Computed values

IrLaSb2 (Cmmm, orthorhombic); r2SCAN+rVV10 (remark: metallic, and in good metals electrons carry most of the heat); bulk over shear modulus: 2.31; longitudinal sound speed: 3.99 km/s; transverse sound speed: 2.09 km/s; mean sound speed: 2.34 km/s; Debye temperature: 238 K; minimum lattice thermal conductivity: 0.53 W/(m K)
Y4SiPTe2 (P2/m, monoclinic); r2SCAN+rVV10; shear modulus: 48.0 GPa; Young's modulus: 118 GPa; Poisson ratio: 0.23; density: 5.26 g/cm³; hydrostatic bulk modulus: 72.9 GPa; universal anisotropy index: 0.71